{"compound": "gallium phosphide", "system": "Te-vacancy pair (Te_P–V_Ga), charge -1, spin 1/2, about Cs symmetry, nucleus: P with 4 Ga at 2.36 to 2.38 Å, 3.79 Å from the atom with the most spin", "method": "HSE06", "remark": "the isotropic part lacks core polarization", "³¹P principal hyperfine coupling constant (smallest in magnitude) [MHz]": 25.9, "middle principal phosphorus-31 HFC value by magnitude [MHz]": 26.7, "³¹P A-tensor principal component of greatest magnitude [MHz]": 73.0}
{"compound": "4H-SiC", "space_group": "P63mc", "system": "P on Si's site next to Sc on Si's site, 4H polytype, charge +1, spin 1/2, on the quasi-cubic site of Si and the quasi-cubic site of Si, about C1 symmetry, nucleus: P with 4 C at 1.75 to 1.83 Å, part of the defect, 5.14 Å from the atom with the most spin", "method": "HSE06", "remark": "the isotropic part lacks core polarization", "³¹P principal hyperfine coupling constant (smallest in magnitude) [MHz]": 1.03, "middle principal phosphorus-31 HFC value by magnitude [MHz]": 1.09, "³¹P A-tensor principal component of greatest magnitude [MHz]": 1.99}